First-principles data

[PBE] ordered Ir2NiPdGe1.5Si2.5 in Pm, monoclinic (remark: doubtful: it includes the strain energy of another functional's geometry): mixing enthalpy with respect to Pm Ir4Ni4Ge3Si5 and Pm Ir4Pd4Ge3Si5 = 7.861 meV atom⁻¹